Simulation summary

The (101) facet of LaCe intermetallic (P4/nmm) was studied in GGA-PBE, where its surface energy equals 0.83 J/m2.